First-principles data

Cs$_2$BiF$_6$ in P-3m1, trigonal | vdW-DF3-opt1 (remark: doubtful: the average over energy may be far from the value at the Fermi level itself, and can even change the other way) | density of electronic states g(E) within roughly 0.2 eV on either side of the Fermi level 0.568 states/eV per atom
LaScPd$_6$ in P4/mmm, tetragonal, neutral Pd vacancy defect (VPd) (next to 8 Pd and 4 Sc), 32-atom cell, chemical potentials of the pure elements | DFT-r2SCAN | formation energy 1.88 eV